DFT results

MgCo₅MnO₁₂ (P1) by r2SCAN+U+rVV10 => in-plane me* 3.8 m_0, electron density-of-states effective mass 6.9 m_0, CB effective density of states at 300 K 4.6e+20 cm^-3, energy separation to the next conduction band of the same spin 0.05 eV, separation between Ec↑ and Ec↓ 0.02 eV, hole mass 3.5 m_0